crystal, functional, remark, dielectric film density [g/cm^3], high-frequency dielectric constant of the insulator
a-Si0.6Hf0.4O2 deposited on Ga2AsP, r²SCAN, a learned potential made the glass; this method failed its lab check, 4.301, 2.578
a-Hf0.9Sc0.1O1.95 deposited on AlGaAs2, r²SCAN, a learned potential made the glass; this method failed its lab check, 8.464, 4.087
a-PO2.14N0.24 deposited on monolayer MoS2, r²SCAN, a learned potential made the glass; this method failed its lab check, 1.888, 2.033
a-HfO1.22N0.52 deposited on Si3Ge, r²SCAN, a learned potential made the glass; this method failed its lab check, 9.632, 5.165
a-BeTiO3 deposited on GaN, r²SCAN, a learned potential made the glass, 3.005, 3.863
a-Si0.7Ge0.3O2 deposited on 4H-SiC, r²SCAN, a learned potential made the glass, 2.598, 2.217
a-Al0.5Ti0.5O1.07N0.46 deposited on GaN, r²SCAN, a learned potential made the glass, 3.315, 4.625
a-Ca0.8Zr0.2O1.2 deposited on GaN, r²SCAN, a learned potential made the glass, 3.283, 3.344